Computed values

CH3C(C)CHC(C)CH3 adsorbed on Ru(0001) precovered with 3.9 O per nm² (1.02 nm² cell) was studied in optB88-vdW//rev-vdW-DF2 (remark: the same calculation in rev-vdW-DF2 missed its lab check on clean surfaces), where its formation energy ΔEf with respect to gaseous CH4 and H2 equals 5.53 eV and its adsorption energy relative to that on the clean surface (positive = destabilized) equals 0.74 eV.